tetragonal Ca₄As₂O(001) covered by tetragonal Ti₅Si₄(001) was studied in r²SCAN+rVV10 with HSE06 band edges (remark: this method failed a lab check: a barrier's change between two metals on one substrate), where its electron barrier equals 0.643 eV and its hole barrier equals 1.22 eV. Within r²SCAN+rVV10 with HSE06 band edges, Im-3m K(110) on P-3m1 MgO2H2(0001) (remark: this method failed a lab check: a barrier's change between two metals on one substrate) is found to have an electron barrier of 1.45 eV and a hole barrier of 5.10 eV. Within r²SCAN+rVV10 with HSE06 band edges, monolayer GaSe contacted by VN(100) (remark: this method failed a lab check: a barrier's change between two contacts, against spectra) is found to have an electron barrier of 0.605 eV and a hole barrier of 2.38 eV. Within r²SCAN+rVV10 with HSE06 band edges, rock-salt MgO(100) covered by bcc W(110), coincidence cell 2 (remark: this method failed a lab check: a barrier's change between two metals on one substrate) is found to have an electron barrier of 3.21 eV and a hole barrier of 3.49 eV. tetragonal TeO₂(110) covered by tetragonal Ta₅Si₃(110) was studied in r²SCAN+rVV10 with HSE06 band edges (remark: this method failed a lab check: a barrier's change between two metals on one substrate), where its electron barrier equals 2.12 eV and its hole barrier equals 2.01 eV. Within r²SCAN+rVV10 with HSE06 band edges, SiO₂(101) [P4₁2₁2] covered by hexagonal Be(0001) (remark: this method failed a lab check: a barrier's change between two metals on one substrate) is found to have an electron barrier of 2.87 eV and a hole barrier of 4.69 eV. Within r²SCAN+rVV10 with HSE06 band edges, hexagonal Ba₄Ta₂O₉(0001) covered by fcc Au(111) (remark: this method failed a lab check: a barrier's change between two metals on one substrate) is found to have an electron barrier of 4.77 eV and a hole barrier of 0.834 eV. Within r²SCAN+rVV10 with HSE06 band edges, P63/mmc PtSn(10-10) on F-43m GaAs(110) (remark: this method failed a lab check: a barrier's change between two metals on one substrate) is found to have an electron barrier of 1.20 eV and a hole barrier of 0.106 eV.